Calculated properties

9R Li (space group R-3m), (11-20) surface, 6.1 Å film / vdW-DF-cx / work function 2.30 eV; vs observed: Li (phase not stated): work function 2.9 eV (relatively uncertain value, field emission)
(10-10) N₃Ti₂Zr surface (space group P-3m1, No. 164), 5.3 Å film / BLYP / work function 3.30 eV
(100) Al₄CuPt surface (space group I422, No. 97), 9.1 Å film / PBE / work function 3.96 eV
Fe₂Ni₃, film, in (100) orientation,, about 7 Å thick ({211} on the underlying cubic axes), with Pd for the outermost Ni / PBE / work function 4.47 eV